First-principles data

r²SCAN0 run on zinc-blende GaSb, +2.25% shear strain between [110] and [001] finished: theoretical smallest direct gap = 1.716 eV, energy relative to the unstrained cell = 2.092 meV/atom, shear stress = 1.076 GPa; vs observed: unstrained GaSb (sphalerite, F-43m): band gap = 0.72 eV (at Γ)
DFT (PBEsol) run on Hg2Zn4TeSSe4 (C2), +1.2% shear strain between [100] and [010] (remark: without LO-TO splitting) finished: top optical phonon = 291 cm-1
DFT (PBEsol) run on AsIn4N3 (Pm-3m) (remark: doubtful: the cell and its end members may not have kept one structure) finished: energy of mixing from InN and InAs in the Fm-3m structure = 396.8 meV/atom
PET-MAD-S 1.6 (machine-learned potential) run on Rb2MgCdF6 (Fm-3m) finished: longitudinal speed of sound in a polycrystal = 4.915 km/s, transverse speed of sound in a polycrystal = 2.671 km/s, elastic Debye temperature = 359.3 K
HSE06 hybrid DFT run on Ge6SiO8 (F-43m) finished: energy of formation = -1.49 eV/atom
MS-B86bl run on Ca3S2Se (P-3m1) finished: mean electron mass = 0.43 m_e
HSE06 hybrid DFT run on B4PAs2Sb (R3m), +1% biaxial strain in the (11-20) plane, other dimensions held (remark: without LO-TO splitting) finished: top optical phonon = 780 cm-1
TM run on AlGaLiNaS4 (I-4) finished: mean electron mass = 0.37 m_e
r2SCAN meta-GGA run on CuGaNi2 (P4/mmm), on the lattice of Pt2CuGa finished: density of states within about 0.2 eV of the Fermi level = 0.377 states/eV per atom, largest spin moment on one atom = 0.000 μB
HSE06 hybrid DFT run on Heusler MnPd2Ge (Fm-3m) finished: lowest optical phonon at the zone centre (negative if imaginary) = 98.48 cm⁻¹
PET-OMAD-S (machine-learned potential) run on ordered Ge0.5Si0.5C (R3m) finished: shear modulus (Hill average) = 157.2 GPa, Young's modulus (Hill average) = 371.9 GPa, elastic constant C11 = 433.2 GPa, elastic constant C12 = 93.56 GPa, elastic constant C13 = 60.26 GPa, elastic constant C33 = 464.0 GPa
PET-OMat-S (machine-learned potential) run on MgPd2Pt2 (Immm) finished: energy of formation = -0.39 eV/atom